At the PET-MAD corrected by r²SCAN level, Ta2C (tantalum hemicarbide) in P63mc, No. 186 (temperature: 1600) shows a difference between the highest and lowest linear thermal expansion coefficients along the crystallographic axes over 300–1600 K, from molecular dynamics with a DFT-corrected machine-learning potential of 2.7 ×10⁻⁶ K⁻¹. At the PET-MAD corrected by r²SCAN level, TiTaC2 in I41/amd (temperature: 1600) shows a difference between the highest and lowest linear thermal expansion coefficients along the crystallographic axes over 300–1600 K, from molecular dynamics with a DFT-corrected machine-learning potential of 0.8 ×10⁻⁶ K⁻¹.